At the PBE+U level, tetragonal Na3VF7 [P4/mbm] shows a lattice constant a of 7.675 Å and a lattice constant c of 5.235 Å.
According to PBE+D3(BJ), monoclinic SbNbCl8 [C2/m] (at 0.5 GPa) has a lattice constant a of 10.94 Å, a lattice constant b of 5.075 Å, a lattice constant c of 10.48 Å, a density of 3.204 g/cm³, a mean distance to the nearest neighbour of 2.412 Å and a shortest distance from Nb to its first shell of neighbours of 2.291 Å.
At the PBE+U level, orthorhombic Cr3Mn3Ag4O12 [F222] shows a lattice constant a of 6.068 Å, a lattice constant b of 9.703 Å and a lattice constant c of 18.05 Å.
According to GGA-PBEsol, orthorhombic WRe7 [Pmmm] (-1.5% uniaxial strain along [100]) has a lattice constant a of 2.712 Å, a lattice constant b of 5.523 Å, a lattice constant c of 7.843 Å, a density of 21.02 g/cm³, a mean distance to the nearest neighbour of 2.712 Å and a shortest distance from W to its first shell of neighbours of 2.712 Å.
According to GGA-PBE, monoclinic Sc2CoGe2 [C2/m] has a lattice constant a of 10.04 Å, a lattice constant b of 4.028 Å, a lattice constant c of 9.638 Å and a β of the conventional cell of 118.2 °.
According to PBE+D3(BJ), trigonal Pt4SSe4Te3 [P3m1] (-0.75% biaxial strain in the (0001) plane) has a lattice constant a of 3.831 Å, a lattice constant c of 19.61 Å, a density of 10.06 g/cm³, a mean distance to the nearest neighbour of 2.571 Å, a shortest distance from Te to its first shell of neighbours of 2.631 Å and a longest distance from Te to its first shell of neighbours of 2.662 Å.
At the PBE+D3(BJ) level, TaPtTe4 [P2/m] shows a lattice constant a of 5.821 Å, a lattice constant b of 3.841 Å, a lattice constant c of 6.983 Å, a density of 9.431 g/cm³, a mean distance to the nearest neighbour of 2.736 Å and a β of the conventional cell of 91.11 °.
According to GGA-PBEsol, orthorhombic Bi2MoO6 [Cmce] has a lattice constant a of 5.352 Å, a lattice constant b of 16.51 Å, a lattice constant c of 5.391 Å, a density of 8.505 g/cm³ and a mean distance to the nearest neighbour of 2.050 Å. When Bi2MoO6 (γ, koechlinite, Pca21) is measured, the density is 8.26 g/cm³ (pycnometry).